DFT results

crystal, system, theory, remark, "passivation reaction energy relative to H2 molecules, with the Fermi level at GaN midgap (negative if exothermic) [eV]"
O vacancy with added H near the Al2O3/GaN(0001) interface, "2.7 Å into the amorphous Al2O3 from interface 1, the Ga face, (0001), of GaN against Al2O3", DFT (r2SCAN), one site in one model; includes a wider rearrangement of the stack; a lower structure may be missing; the passivant doesn't stay bonded at the defect; its depth differs with its charge; not checked against measurements, 0.64